Within transition-state theory on rev-vdW-DF2//r2SCAN+rVV10, Mo(C6H6)2 adsorbed on amorphous SiO2 with 4.1 OH per nm² (1.45 nm² cell) (remark: not checked against measurements; a structure isn't fully relaxed; one patch of a glass that a learned potential made; the slab has a lower form) is found to have a kB T² d ln k_des/dT for molecular desorption at 250 °C of 0.80 eV, a log10[k_des,mol (s⁻¹)] at 150 °C of 7.2, a log10[k_des,mol (s⁻¹)] at 250 °C of 9.0, a log10[k_des,mol (s⁻¹)] at 350 °C of 10.2 and a log10[k_des,mol (s⁻¹)] at 450 °C of 11.1.
Dicarbonyl(methylcyclopentadienyl)(nitrosyl)molybdenum adsorbed on a full inhibitor layer of acetylacetone (enol) (bound by Hacac + NH2* → C5H7O2* + NH3; 3.4 per nm²) on NH₂/NH-terminated amorphous Si₃N₄ (4.3 NH₂/nm², 4.3 NH/nm²) (slab cell with a surface area of 1.16 nm²) was studied in transition-state theory on optB88-vdW//r2SCAN+rVV10 (remark: not checked against measurements; one patch of a glass that a learned potential made; the slab has a lower form; with estimated vibrations), where its kB T² d ln k_des/dT for molecular desorption at 250 °C equals 0.71 eV, its log10[k_des,mol (s⁻¹)] at 150 °C equals 9.5, its log10[k_des,mol (s⁻¹)] at 250 °C equals 11.1 and its log10[k_des,mol (s⁻¹)] at 350 °C equals 12.2.